First-principles data

- AlNaFr₂I₆ in Fm3̄m: a fit to the RPA's screening (on r2SCAN's bands) inverse range of the screening 1.15 Å⁻¹
- Cd₂LiBr₂Cl₃ in P3m1: a fit to the RPA's screening (on r2SCAN's bands) inverse range of the screening 1.24 Å⁻¹
- TlICl in P2₁/c: a fit to the RPA's screening (on r2SCAN's bands) inverse range of the screening 1.13 Å⁻¹
- AgSbP₂Se₆ in P2₁: a fit to the RPA's screening (on r2SCAN's bands) inverse range of the screening 1.22 Å⁻¹
- MgSiTe₅ in I4̄: a fit to the RPA's screening (on r2SCAN's bands) inverse range of the screening 1.14 Å⁻¹